Q: What does r2SCAN give for monoclinic Cu2HfTe2Se [C2/m, No. 12]?
A: The VB1–VB2 splitting is 0.07 eV.

Task: estimate the r²SCAN+rVV10 result for SrCuScTeSe2 [Cmcm].
Answer: VB1–VB2 splitting 0.11 eV

Task: estimate the r²SCAN+rVV10 result for rhombohedral In4SnSe8 [R3m, No. 160].
Answer: VB1–VB2 splitting 0.00 eV

Task: estimate the r2SCAN result for monoclinic YScO2Te [P2_1/m, No. 11].
Answer: VB1–VB2 splitting 0.53 eV

Q: What does r2SCAN give for trigonal Rb3AcSb2O6 [P-3m1, No. 164]?
A: The VB1–VB2 splitting is 0.29 eV.

Task: estimate the r2SCAN result for orthorhombic Na2PdO2 [Immm, No. 71].
Answer: VB1–VB2 splitting 0.93 eV

Task: estimate the r²SCAN+rVV10 result for monoclinic Se2S [P2_1, No. 4].
Answer: VB1–VB2 splitting 0.10 eV

Task: estimate the r2SCAN result for tetragonal Fr2SrF4 [I4/mmm, No. 139].
Answer: VB1–VB2 splitting 0.00 eV

Q: What does r²SCAN+rVV10 give for SrAg2SnSe2S2 [C2]?
A: The VB1–VB2 splitting is 1.80 eV.

Task: estimate the r2SCAN result for monoclinic K4BaGe3O9 [C2, No. 5].
Answer: VB1–VB2 splitting 0.00 eV

Task: estimate the r2SCAN result for trigonal Na2TeF6 [P-31m, No. 162].
Answer: VB1–VB2 splitting 2.61 eV

Q: What does r²SCAN+rVV10 give for monoclinic CsNaZnTe2 [C2/c, No. 15]?
A: The VB1–VB2 splitting is 0.02 eV.

Task: estimate the r²SCAN+rVV10 result for tetragonal Cs3Pb2I2Cl5 [I4/mmm, No. 139].
Answer: VB1–VB2 splitting 0.35 eV

Q: What does r2SCAN give for monoclinic CuAuS4 [P2/c, No. 13]?
A: The VB1–VB2 splitting is 0.00 eV.

Task: estimate the r2SCAN result for tetragonal Er2Ge2O7.
Answer: VB1–VB2 splitting 0.00 eV

Q: What does r2SCAN give for monoclinic TlNbO(P2O7) [P2_1/c, No. 14]?
A: The VB1–VB2 splitting is 0.00 eV.

Q: What does r²SCAN+rVV10 give for CsGaS3 [P21/c]?
A: The VB1–VB2 splitting is 0.00 eV.

Q: What does r2SCAN give for tetragonal Ba4SrAu2O8 [I4/mmm, No. 139]?
A: The VB1–VB2 splitting is 0.00 eV.

Task: estimate the r²SCAN+rVV10 result for trigonal RbNaZn2Sb2 [P-3m1, No. 164].
Answer: VB1–VB2 splitting 0.00 eV

Task: estimate the r²SCAN+rVV10 result for orthorhombic AsCl5 [Pmmn, No. 59].
Answer: VB1–VB2 splitting 0.00 eV

Q: What does r2SCAN give for double perovskite Sr2ZnMoO6 [I4/m, No. 87]?
A: The VB1–VB2 splitting is 0.00 eV.

Task: estimate the r2SCAN result for monoclinic Ho4O4(BO3)Cl [P2_1/c, No. 14].
Answer: VB1–VB2 splitting 0.00 eV

Q: What does r2SCAN give for monoclinic BaAg2TiF8 [P2/m, No. 10]?
A: The VB1–VB2 splitting is 0.31 eV.

Q: What does r²SCAN+rVV10 give for monoclinic C6H6N4O4 [Cc, No. 9]?
A: The VB1–VB2 splitting is 0.08 eV.

Q: What does r²SCAN+rVV10 give for C6H8Li2O10S2 [P-1]?
A: The VB1–VB2 splitting is 0.02 eV.

Task: estimate the r2SCAN result for BaYInO4 [P21/c].
Answer: VB1–VB2 splitting 0.10 eV

Task: estimate the r2SCAN result for K2HAsO4·6H2O [Cc].
Answer: VB1–VB2 splitting 0.00 eV

Task: estimate the r2SCAN result for hexagonal Y2O2S [P6_3/mmc, No. 194].
Answer: VB1–VB2 splitting 0.00 eV

Task: estimate the r2SCAN result for monoclinic Pb3ZrTi2O9 [Cm, No. 8].
Answer: VB1–VB2 splitting 0.58 eV

Q: What does r²SCAN+rVV10 give for triclinic C28H28Cu2I2N6S2 [P-1, No. 2]?
A: The VB1–VB2 splitting is 0.03 eV.

Q: What does r2SCAN give for BaCdV2O7 [Pnma]?
A: The VB1–VB2 splitting is 0.00 eV.

Task: estimate the r²SCAN+U result for monoclinic TiAsO4 [Cm, No. 8].
Answer: VB1–VB2 splitting 0.01 eV